Calculated properties

The reaction [C5H6O2]H* + HfCpCl3 → [C5H6O2]Hf(C5H5)Cl2* + HCl (HfCpCl3 = trichloro(cyclopentadienyl)hafnium) at a full inhibitor layer of acetylacetone (enol) (bound by Hacac → C5H7O2* + ½ H2; 2.5 per nm²) on bare Ru(0001) (1.57 nm² cell) was studied in rev-vdW-DF2//r2SCAN+rVV10 (remark: not checked against measurements; from a constrained structure, not a true saddle; the products lie above the transition state), where its apparent activation energy relative to the separated reactants equals 0.00 eV. Within optB88-vdW//r2SCAN+rVV10, the reaction N-H* + Mo(MeCp)(CO)2(NO) → N-Mo(CO)2(NO)* + MeCpH (Mo(MeCp)(CO)2(NO) = dicarbonyl(methylcyclopentadienyl)(nitrosyl)molybdenum) at a full inhibitor layer of acetic acid (bound by AcOH + NH2* → C2H3O2* + NH3; 4.3 per nm²), less one molecule per cell, on a-Si₃N₄ with 4.3 NH₂/nm² and 4.3 NH/nm² (cell footprint 1.16 nm²) (remark: not checked against measurements; its edge-sharing tetrahedra may be unusually reactive; one patch of a glass that a learned potential made; the slab has a lower form) is found to have an apparent activation energy relative to the separated reactants of 1.27 eV, an activation barrier from the adsorbed state of 2.27 eV, an ETS(inhibited) − ETS(uninhibited), each at its best site of 0.82 eV, a reaction energy with the products still adsorbed, referenced to the separated reactants of 0.84 eV and a reaction energy between isolated reactants and isolated products of 0.90 eV. Within rev-vdW-DF2//r2SCAN+rVV10, the reaction O-H* + Mo(NtBu)2(NMe2)2 → O-Mo(NtBu)(NHtBu)(NMe2)2* (Mo(NtBu)2(NMe2)2 = bis(tert-butylimido)bis(dimethylamido)molybdenum) on amorphous SiO2 with 4.1 OH per nm² (1.45 nm² cell) (remark: r2SCAN+rVV10 missed its lab check on barriers; a lower path may exist; one patch of a glass that a learned potential made; the reference surface relaxed to a lower form; the slab has a lower form) is found to have an apparent activation energy relative to the separated reactants of -1.15 eV. The reaction CoCp(CO)2 → Co(CO)2* + C5H5* (CoCp(CO)2 = dicarbonyl(cyclopentadienyl)cobalt) on non-crystalline Al₂O₃ with 7.2 surface OH groups per square nanometer (cell footprint 1.11 nm²) was studied in rev-vdW-DF2//r2SCAN+rVV10 (remark: r2SCAN+rVV10 missed its lab check on barriers; a higher saddle may lie on the way; one patch of a glass that a learned potential made; other bonds change too; the saddle covers only part of the step; the slab has a lower form), where its apparent activation energy relative to the separated reactants equals 1.57 eV. Within RPBE//r2SCAN+rVV10, the reaction C6H6N* + H2 → aniline + H* at a full inhibitor layer of aniline (bound by aniline → C6H6N* + ½ H2; 2.0 per nm²) on clean W(110) (cell footprint 1.48 nm²) (remark: r2SCAN+rVV10 missed its lab check on layers' densities and losses; a barrierless path may exist; the saddle covers only part of the step) is found to have an apparent activation energy relative to the separated reactants of 0.22 eV and a max ΔE‡ from a minimum on the path of 1.10 eV.